Formula; Symmetry; Case; Functional; Result
tetragonal LiCdPSe4; I-4; -; r2SCAN, static, by perturbation theory; "powder's static d 20.53 pm/V; largest static d for like polarisations 28.04 pm/V"
M'-type yttrium tantalate; -; -; HSE06, on the structure from r2SCAN; electronic permittivity in HSE06 4.08
orthorhombic LaBi2SbO6; Cmc21; -; PBEsol, for one domain at 0 K; size of the longitudinal piezoelectric coefficient d along c 4.3 pC/N
triclinic tin(II) monofluorophosphate; P1; -; PBEsol; density 3.57 g/cm³
hexagonal LuMgAl; P-62m; -; r2SCAN; "width of the hyperbolic range of photon energy 0.00 eV; chroma C* 3; lightness L* 85; redness a* -1; yellowness b* 3; least plasma energy over polarisations 2.23 eV"
rhombohedral LiMg2Ni2Sb2; R3m; -; phonons alone in r2SCAN, at 300 K; mean free path of electrons at 300 K in r2SCAN 20.5 nm
tetragonal K2InBr3; I4/mmm; -; vdW-DF-cx; net moment 0.00 μB/atom
rhombohedral Ca3Hg2I6; R-3m; -; r2SCAN; mean electron mass 1.50 m_e
monoclinic HfAsNBr2; P21/m; -; HSE06; calculated band gap 1.39 eV
cubic ZrMo; Pm-3m; -; r2SCAN; "density 8.38 g/cm³; cohesive energy 5.54 eV/atom; states at Fermi level 1.803 per eV per atom"
orthorhombic magnesium silicon nitride; Pna21; -; r2SCAN; "share of the strongest infrared line between 770 and 1250 cm⁻¹ in the strength of all 13 %; strength of the strongest infrared line between 770 and 1250 cm⁻¹ 567 km/mol per formula unit; strength per volume of all the infrared lines between 770 and 1250 cm⁻¹ 39.64 km/mol per Å³"
monoclinic Ba2CaUO6; P21/c; temperature: 300; r2SCAN; "share of the heat-carrying phonons' scattering that is by four-phonon collisions at 300 K by the Boltzmann equation in r2SCAN 21 %; free path beyond which half of the heat is carried at 300 K by the Boltzmann equation in r2SCAN 13.5 nm"
monoclinic Zn2H4C(CO3)2; Cm; element: C; r2SCAN; mean screening shift of C 1s 1.82 eV
monoclinic niobium(V) oxide; P2; -; HSE06; net moment 0.00 μB/atom
rhombohedral NaCaHF2; R-3m; -; r2SCAN; energy of formation -2.62 eV/atom
RbPH2S4; Fdd2; -; r2SCAN+rVV10; "density 2.17 g/cm³; energy above competing phases 37 meV/atom; cohesive energy 3.21 eV/atom"